Calculated properties

crystal	space group	case	method	remark	result	experimental value
AlCoBe3LaO7	P31c, no. 159	-	r2SCAN+U	-	magnetic moment 0.00 Bohr magnetons per atom	-
BaO	P-6m2, no. 187	-	HSE06	-	calculated VBM–CBM gap 3.48 eV	BaO (Fm-3m): band gap 3.9 eV
antiperovskite BiCa3N	Pm-3m, no. 221	(110)-oriented surface	r2SCAN	-	VBM depth below vacuum 2.00 eV	-
Ir3Y	R-3m, no. 166	-	r2SCAN	-	volume 17.5 Å3/atom	-
Li2Cr2O7	P-1	-	HSE06	-	calculated direct band gap 3.86 eV	-
Sc5Si2Sb2	Cmce, no. 64	-	r2SCAN	-	heat of formation -0.98 eV atom⁻¹	-
NbBaF7	Pa-3, no. 205	-	HSE06	-	calculated direct band gap 7.15 eV	-
SnBeF6	R-3, no. 148	-	r2SCAN	-	B0 46 GPa	-
Bi4CrWO12	C2	-	r2SCAN+U	-	volume 14.2 Å3/atom	-
SnBeZnSiN4	I-4, no. 82	(123)-oriented surface	r2SCAN	may be polar	surface formation energy 2.42 J/m²	-
Ta19O20	Cmmm	-	r2SCAN	-	heat of formation -2.20 eV atom⁻¹	-
Pd3Se6S2	R-3, no. 148	-	r2SCAN	-	B0 64 GPa	-
Be2CdMg2Te5	P21, no. 4	-	HSE06	-	calculated direct band gap 3.17 eV; calculated electronic band gap Eg with SOC included 2.83 eV	-
KHgF3	Pm-3m	-	r2SCAN	-	heat of formation -2.12 eV atom⁻¹	-
V3O4	I41md, no. 109	-	r2SCAN+U	-	volume 10.8 Å3/atom	-
Zn3Ir4V	Pmmn, no. 59	(010)-oriented surface	r2SCAN	-	work function 5.04 eV	-